First-principles data

At the HSE06 hybrid DFT level, a (110)-oriented cubic RuRhAlSi surface (F-43m, no. 216) (d_slab = 4.2 Å) (remark: doubtful) shows a density of states within about 0.2 eV of the Fermi level of 0.395 states/eV per atom.
According to HSE06 hybrid DFT, substitutional scandium on the titanium site in Ti2AlC MAX phase (1 in every 16 substituted) has a density of states within about 0.4 eV of the Fermi level of 0.286 states/eV per atom.
At the DFT (PBEsol) level, the (100) surface of NbMoGe4 (C2/m) (12.5 Å film) shows a surface energy of 1.57 J/m².
According to TM, substitutional sulfur on the nitrogen site (site 1 of 6) in monoclinic Sn2GeSi3N8 (Cm, no. 8) (1 in every 16 substituted) has a calculated widest gap near the Fermi level of 0.510 eV and a calculated gap between filled and empty levels of 0.000 eV.